First-principles data

Crystal	Case	Functional	Remark	Result
free-standing (100) slab of polar orthorhombic (Pca21) HfO2 with 6 cation layers	polar axis c, in-plane lattice relaxed, with areas as cut, bare	LDA on r2SCAN+rVV10 geometries	not checked against measurements	energy of the crystal that it was cut from relative to the bulk monoclinic (P21/c) phase 48.6 meV per cation
a Si dangling bond (backed by two Si and one O) near the interface of HfSiO4 on Si(001)	0.7 Å into the Si from interface 1, the upper (001) face of Si against HfSiO4, total charge 0, reaction: Si• + H2 → Si-H + H	HSE06 + transition-state theory with a kT/h prefactor	one path at one site in one model; the released atom ends up bonded, not free; this method missed its lab check	log10 of the zero-point-corrected forward rate per second (at 125 °C) 5.8; log10 of the zero-point-corrected forward rate per second (at 400 °C) 8.9